Simulation summary

With HSE06-D3(BJ)//r2SCAN+rVV10, we obtain for the reaction O-H* + P(NMe2)3 → O-P(NMe2)2* + HNMe2 (first ligand exchange) on α-Al2O3(0001) hydroxylated to 15.3 bridging OH/nm² (1.37 nm² supercell) a theoretical thin-slab Eg including surface states prior to reaction of 5.65 eV, a highest occupied level of the slab relative to the vacuum level before the reaction of -6.32 eV, a pre-reaction slab LUMO (vs. vacuum) of -0.67 eV, a theoretical HOMO–LUMO gap of the thin slab at the TS (including surface states) of 3.78 eV, a theoretical post-reaction bandgap of the thin slab with surface states included and any volatile product desorbed of 4.62 eV and a highest occupied level of the slab relative to the vacuum level after the reaction and removal of any gaseous product of -5.41 eV.